{"compound": "tetragonal Rh3Ru", "space_group": "P4/mmm", "method": "r²SCAN", "Fermi-level DOS projected onto Ru 4d orbitals (per eV per Ru atom)": 1.01, "Fermi-level DOS projected onto Rh 4d orbitals (per eV per Rh atom)": 1.17}
{"compound": "orthorhombic IrPtRuTa", "space_group": "Pmmm", "method": "r²SCAN", "Fermi-level DOS projected onto Ta 5d orbitals (per eV per Ta atom)": 0.13, "Fermi-level DOS projected onto Ru 4d orbitals (per eV per Ru atom)": 0.58, "Fermi-level DOS projected onto Ir 5d orbitals (per eV per Ir atom)": 0.40, "Fermi-level DOS projected onto Pt 5d orbitals (per eV per Pt atom)": 0.19}
{"compound": "monoclinic Ba2BiInSb", "space_group": "P2_1/m", "method": "r2SCAN+rVV10", "Fermi-level DOS projected onto Ba 5d orbitals (per eV per Ba atom)": 0.15, "Fermi-level DOS projected onto In 5s orbitals (per eV per In atom)": 0.12, "Fermi-level DOS projected onto In 5p orbitals (per eV per In atom)": 0.14, "Fermi-level DOS projected onto Bi 6s orbitals (per eV per Bi atom)": 0.022, "Fermi-level DOS projected onto Bi 6p orbitals (per eV per Bi atom)": 0.19, "Fermi-level DOS projected onto Sb 5s orbitals (per eV per Sb atom)": 0.003}
{"compound": "tetragonal AsFSrTi", "space_group": "P4/nmm", "method": "r²SCAN", "Fermi-level DOS projected onto Sr 4d orbitals (per eV per Sr atom)": 0.069, "Fermi-level DOS projected onto Ti 3d orbitals (per eV per Ti atom)": 0.66, "Fermi-level DOS projected onto As 4s orbitals (per eV per As atom)": 0.004, "Fermi-level DOS projected onto As 4p orbitals (per eV per As atom)": 0.022, "Fermi-level DOS projected onto F 2p orbitals (per eV per F atom)": 0.002}
{"compound": "monoclinic O6TlV2", "space_group": "C2/m", "method": "r²SCAN", "Fermi-level DOS projected onto Tl 6s orbitals (per eV per Tl atom)": 1.30, "Fermi-level DOS projected onto Tl 6p orbitals (per eV per Tl atom)": 0.018, "Fermi-level DOS projected onto V 3d orbitals (per eV per V atom)": 0.56, "Fermi-level DOS projected onto O 2p orbitals (per eV per O atom)": 0.13}
{"compound": "cubic PdRhTa6", "space_group": "Pm-3", "method": "r²SCAN", "Fermi-level DOS projected onto Ta 5d orbitals (per eV per Ta atom)": 0.62, "Fermi-level DOS projected onto Rh 4d orbitals (per eV per Rh atom)": 0.42, "Fermi-level DOS projected onto Pd 4d orbitals (per eV per Pd atom)": 0.54}
{"compound": "ScPtGe", "space_group": "Pnma", "method": "r²SCAN", "Fermi-level DOS projected onto Sc 3d orbitals (per eV per Sc atom)": 0.53, "Fermi-level DOS projected onto Pt 5d orbitals (per eV per Pt atom)": 0.18, "Fermi-level DOS projected onto Ge 4s orbitals (per eV per Ge atom)": 0.018, "Fermi-level DOS projected onto Ge 4p orbitals (per eV per Ge atom)": 0.27}
{"compound": "orthorhombic Ca5P6Pd6", "space_group": "Pmma", "method": "r²SCAN", "Fermi-level DOS projected onto Ca 3d orbitals (per eV per Ca atom)": 0.19, "Fermi-level DOS projected onto Pd 4d orbitals (per eV per Pd atom)": 0.29, "Fermi-level DOS projected onto P 3p orbitals (per eV per P atom)": 0.42}
{"compound": "orthorhombic GaNi2Ta2", "space_group": "Cmmm", "method": "r²SCAN", "Fermi-level DOS projected onto Ta 5d orbitals (per eV per Ta atom)": 0.74, "Fermi-level DOS projected onto Ni 3d orbitals (per eV per Ni atom)": 0.41, "Fermi-level DOS projected onto Ga 4s orbitals (per eV per Ga atom)": 0.055, "Fermi-level DOS projected onto Ga 4p orbitals (per eV per Ga atom)": 0.21}
{"compound": "orthorhombic Au2Bi4Pt", "space_group": "Cmmm", "method": "r2SCAN+rVV10", "Fermi-level DOS projected onto Pt 5d orbitals (per eV per Pt atom)": 0.33, "Fermi-level DOS projected onto Au 5d orbitals (per eV per Au atom)": 0.10, "Fermi-level DOS projected onto Bi 6s orbitals (per eV per Bi atom)": 0.036, "Fermi-level DOS projected onto Bi 6p orbitals (per eV per Bi atom)": 0.51}
{"compound": "hexagonal Al3Cu2PtZr3", "space_group": "P-62m", "method": "r²SCAN", "Fermi-level DOS projected onto Zr 4d orbitals (per eV per Zr atom)": 0.82, "Fermi-level DOS projected onto Pt 5d orbitals (per eV per Pt atom)": 0.11, "Fermi-level DOS projected onto Cu 3d orbitals (per eV per Cu atom)": 0.15, "Fermi-level DOS projected onto Al 3p orbitals (per eV per Al atom)": 0.17}
{"compound": "CrFe2Ni", "space_group": "Cmm2", "method": "r²SCAN", "Fermi-level DOS projected onto Cr 3d orbitals (per eV per Cr atom)": 1.10, "Fermi-level DOS projected onto Fe 3d orbitals (per eV per Fe atom)": 0.46, "Fermi-level DOS projected onto Ni 3d orbitals (per eV per Ni atom)": 0.67}